wurtzite MgTe [P63mc] was studied in GGA-PBEsol, where its mean electron mass equals 0.16 electron masses.

Within rev-vdW-DF2, AlB5N6 [No. 38] (at 1.5 gigapascals) is found to have a mean electron mass of 0.57 electron masses.

Within PBE+D3(BJ), wurtzite cadmium sulfide [No. 186] (sheared by +6.75% between the [11-20] and [0001] axes) is found to have a mean electron mass of 0.12 electron masses. In experiments on unstrained CdS (hexagonal, P63mc), the electron mass is 0.21 m_e.

ordered Ba0.5Ca0.5HfO3 [No. 123] was studied in mBJ, where its mean electron mass equals 0.60 electron masses.